First-principles data

formula; system; theory; remark; length of the breaking Rh-C bond in the transition state [Å]; ν_imag of the transition state (magnitude, slab frozen) [cm-1]; Q_ads^TS (Bader, net) [e]; ΔZPE‡ (forward) [eV]
reaction Rh(CH2CHCHCH2)(Cp)* → Rh(CH2CHCHCH2)* + (Cp)* on Rh(211) precovered with 7.3 CO per nm²; in-plane cell area 1.78 nm²; rev-vdW-DF2; DFT didn't follow the whole path; 3.03; 69; 0.28; -0.10